DFT results

formula  space group  theory  calculated VBM–CBM gap [eV]
As1 Sb1 Sr3  Pmmn  GW (G0W0 from r²SCAN)  1.67